First-principles data

Au3Hf (space group Pmmn, no. 59), element: Au | PBEsol, harmonic | lowest zone-centre optic phonon wavenumber calculated with PBEsol (negative when imaginary): 57 1/cm | ω_max(Γ) (PBEsol, no NAC): 159 1/cm | minimum phonon wavenumber over wave vectors that double the unit cell (DFT-PBEsol, negative when imaginary): 38 1/cm | most negative imaginary-mode wavenumber calculated with the PBEsol functional (0 if none): 0 1/cm | maximum phonon frequency (PBEsol): 161 1/cm | PBEsol mean phonon frequency ⟨ω⟩: 100 1/cm
SrMgBiH (space group P3m1), element: Sr | PBEsol, harmonic | lowest zone-centre optic phonon wavenumber calculated with PBEsol (negative when imaginary): 82 1/cm | ω_max(Γ) (PBEsol, no NAC): 980 1/cm | minimum phonon wavenumber over wave vectors that double the unit cell (DFT-PBEsol, negative when imaginary): 24 1/cm | most negative imaginary-mode wavenumber calculated with the PBEsol functional (0 if none): 0 1/cm | maximum phonon frequency (PBEsol): 1069 1/cm | PBEsol mean phonon frequency ⟨ω⟩: 274 1/cm
LaZn2Sn2 (space group I4/mmm) | PBEsol, harmonic | lowest zone-centre optic phonon wavenumber calculated with PBEsol (negative when imaginary): 66 1/cm | ω_max(Γ) (PBEsol, no NAC): 247 1/cm | minimum phonon wavenumber over wave vectors that double the unit cell (DFT-PBEsol, negative when imaginary): 45 1/cm | most negative imaginary-mode wavenumber calculated with the PBEsol functional (0 if none): 0 1/cm | maximum phonon frequency (PBEsol): 249 1/cm | PBEsol mean phonon frequency ⟨ω⟩: 110 1/cm
Cs2CuScCl6 (space group Fm-3m) | PBEsol, harmonic | lowest zone-centre optic phonon wavenumber calculated with PBEsol (negative when imaginary): 31 1/cm | ω_max(Γ) (PBEsol, no NAC): 287 1/cm | minimum phonon wavenumber over wave vectors that double the unit cell (DFT-PBEsol, negative when imaginary): 31 1/cm | most negative imaginary-mode wavenumber calculated with the PBEsol functional (0 if none): 0 1/cm | maximum phonon frequency (PBEsol): 331 1/cm | PBEsol mean phonon frequency ⟨ω⟩: 124 1/cm
MoP4V3 (space group P-6m2, no. 187) | PBEsol, harmonic | lowest zone-centre optic phonon wavenumber calculated with PBEsol (negative when imaginary): 145 1/cm | ω_max(Γ) (PBEsol, no NAC): 436 1/cm | minimum phonon wavenumber over wave vectors that double the unit cell (DFT-PBEsol, negative when imaginary): 73 1/cm | most negative imaginary-mode wavenumber calculated with the PBEsol functional (0 if none): 0 1/cm | maximum phonon frequency (PBEsol): 438 1/cm | PBEsol mean phonon frequency ⟨ω⟩: 307 1/cm
CuZr2 (space group I4/mcm, no. 140) | PBEsol, harmonic | lowest zone-centre optic phonon wavenumber calculated with PBEsol (negative when imaginary): 34 1/cm | ω_max(Γ) (PBEsol, no NAC): 252 1/cm | minimum phonon wavenumber over wave vectors that double the unit cell (DFT-PBEsol, negative when imaginary): 41 1/cm | most negative imaginary-mode wavenumber calculated with the PBEsol functional (0 if none): 0 1/cm | maximum phonon frequency (PBEsol): 252 1/cm | PBEsol mean phonon frequency ⟨ω⟩: 138 1/cm
Ba2Y5Mg6 (space group I4/mmm), element: Ba | PBEsol, harmonic | lowest zone-centre optic phonon wavenumber calculated with PBEsol (negative when imaginary): 27 1/cm | ω_max(Γ) (PBEsol, no NAC): 224 1/cm | minimum phonon wavenumber over wave vectors that double the unit cell (DFT-PBEsol, negative when imaginary): 12 1/cm | most negative imaginary-mode wavenumber calculated with the PBEsol functional (0 if none): 0 1/cm | maximum phonon frequency (PBEsol): 224 1/cm | PBEsol mean phonon frequency ⟨ω⟩: 133 1/cm
AlN4SbZn2 (space group I-4, no. 82), element: Sb | PBEsol, harmonic | lowest zone-centre optic phonon wavenumber calculated with PBEsol (negative when imaginary): 155 1/cm | ω_max(Γ) (PBEsol, no NAC): 699 1/cm | minimum phonon wavenumber over wave vectors that double the unit cell (DFT-PBEsol, negative when imaginary): 102 1/cm | most negative imaginary-mode wavenumber calculated with the PBEsol functional (0 if none): 0 1/cm | maximum phonon frequency (PBEsol): 770 1/cm | PBEsol mean phonon frequency ⟨ω⟩: 397 1/cm
CsF2Rb (space group Fm-3m, no. 225) | PBEsol, harmonic | lowest zone-centre optic phonon wavenumber calculated with PBEsol (negative when imaginary): 88 1/cm | ω_max(Γ) (PBEsol, no NAC): 164 1/cm | minimum phonon wavenumber over wave vectors that double the unit cell (DFT-PBEsol, negative when imaginary): -27 1/cm | most negative imaginary-mode wavenumber calculated with the PBEsol functional (0 if none): -27 1/cm | maximum phonon frequency (PBEsol): 242 1/cm
ErMg3 (space group Fm-3m, no. 225) | PBEsol, harmonic | lowest zone-centre optic phonon wavenumber calculated with PBEsol (negative when imaginary): 159 1/cm | ω_max(Γ) (PBEsol, no NAC): 241 1/cm | minimum phonon wavenumber over wave vectors that double the unit cell (DFT-PBEsol, negative when imaginary): 47 1/cm | most negative imaginary-mode wavenumber calculated with the PBEsol functional (0 if none): 0 1/cm | maximum phonon frequency (PBEsol): 244 1/cm | PBEsol mean phonon frequency ⟨ω⟩: 165 1/cm
Rh5Y (space group P6/mmm, no. 191), element: Y | PBEsol, harmonic | lowest zone-centre optic phonon wavenumber calculated with PBEsol (negative when imaginary): -51 1/cm | ω_max(Γ) (PBEsol, no NAC): 284 1/cm | minimum phonon wavenumber over wave vectors that double the unit cell (DFT-PBEsol, negative when imaginary): -79 1/cm | most negative imaginary-mode wavenumber calculated with the PBEsol functional (0 if none): -79 1/cm | maximum phonon frequency (PBEsol): 308 1/cm
rutile O2Sn (space group P4_2/mnm, no. 136) | PBEsol, harmonic | lowest zone-centre optic phonon wavenumber calculated with PBEsol (negative when imaginary): 103 1/cm | ω_max(Γ) (PBEsol, no NAC): 733 1/cm | minimum phonon wavenumber over wave vectors that double the unit cell (DFT-PBEsol, negative when imaginary): 78 1/cm | most negative imaginary-mode wavenumber calculated with the PBEsol functional (0 if none): 0 1/cm | maximum phonon frequency (PBEsol): 734 1/cm | PBEsol mean phonon frequency ⟨ω⟩: 368 1/cm [experiment: highest zone-centre phonon 782 cm⁻¹ (rutile, single crystal, B2g)]
GaPt2Ti (space group P6_3/mmc, no. 194), element: Ga | PBEsol, harmonic | lowest zone-centre optic phonon wavenumber calculated with PBEsol (negative when imaginary): 47 1/cm | ω_max(Γ) (PBEsol, no NAC): 246 1/cm | minimum phonon wavenumber over wave vectors that double the unit cell (DFT-PBEsol, negative when imaginary): 32 1/cm | most negative imaginary-mode wavenumber calculated with the PBEsol functional (0 if none): 0 1/cm | maximum phonon frequency (PBEsol): 256 1/cm | PBEsol mean phonon frequency ⟨ω⟩: 153 1/cm
BBeZr (space group P6_3/mmc, no. 194) | PBEsol, harmonic | lowest zone-centre optic phonon wavenumber calculated with PBEsol (negative when imaginary): 198 1/cm | ω_max(Γ) (PBEsol, no NAC): 710 1/cm | minimum phonon wavenumber over wave vectors that double the unit cell (DFT-PBEsol, negative when imaginary): 131 1/cm | most negative imaginary-mode wavenumber calculated with the PBEsol functional (0 if none): 0 1/cm | maximum phonon frequency (PBEsol): 710 1/cm | PBEsol mean phonon frequency ⟨ω⟩: 416 1/cm
AsCs8F21Hf4 (space group P3m1, no. 156) | PBEsol, harmonic | lowest zone-centre optic phonon wavenumber calculated with PBEsol (negative when imaginary): 13 1/cm | ω_max(Γ) (PBEsol, no NAC): 571 1/cm | minimum phonon wavenumber over wave vectors that double the unit cell (DFT-PBEsol, negative when imaginary): 15 1/cm | most negative imaginary-mode wavenumber calculated with the PBEsol functional (0 if none): 0 1/cm | maximum phonon frequency (PBEsol): 571 1/cm | PBEsol mean phonon frequency ⟨ω⟩: 187 1/cm
AgLiMg2 (space group Fm-3m, no. 225), element: Ag | PBEsol, harmonic | lowest zone-centre optic phonon wavenumber calculated with PBEsol (negative when imaginary): 147 1/cm | ω_max(Γ) (PBEsol, no NAC): 339 1/cm | minimum phonon wavenumber over wave vectors that double the unit cell (DFT-PBEsol, negative when imaginary): 67 1/cm | most negative imaginary-mode wavenumber calculated with the PBEsol functional (0 if none): 0 1/cm | maximum phonon frequency (PBEsol): 352 1/cm | PBEsol mean phonon frequency ⟨ω⟩: 193 1/cm